DFT results

We ran DFT (r2SCAN) on platinum diffusion by exchange with a vacancy in vanadium aluminum carbide (#194) (on Al's site, paired with a vacancy of Al) and found that its magnetic moment of Pt (at the transition state) is 0 μB, its relaxation volume (at the transition state) is 1.7 Å³, its shortest Pt-Al distance (at the transition state) is 2.42 Å and its shortest Pt-V distance (at the transition state) is 2.48 Å.
When platinum diffusing interstitially in titanium disilicide (#63) (axes a < c < b) is calculated with DFT (r2SCAN), the magnetic moment of Pt (at the transition state) is 0 μB, the relaxation volume (at the transition state) is 26.9 Å³, the shortest Pt-Si distance (at the transition state) is 2.22 Å and the shortest Pt-Ti distance (at the transition state) is 2.64 Å.